Simulation summary

compound; case; method; remark; result
inward diffusion of O at the Sc-terminated ScSi(010) surface; axes c < a < b, 1.7 O atoms/nm², from its most stable site on the surface to that up to 2.15 Å deep; rev-vdW-DF2; "not checked against measurements; run without spin, though it may be magnetic"; "overall classical barrier height (ZPE excluded) 2.22 eV; ZPE correction to the activation energy 0 eV; frequency prefactor evaluated at 300 °C 3.7e+12 s⁻¹"
(01-12) InF3 surface; ligand transfer F* + SiCl4 → Cl* + SiFCl3, which hands Cl to a top In atom (originally bonded to 6 F), 1.17 nm² supercell; RPBE//r2SCAN+rVV10; "r2SCAN+rVV10 missed its lab check on barriers; a more strongly bound state lies off this path"; max_(i<j) (E_j − E_i) along the reaction path, including desorption 0.91 eV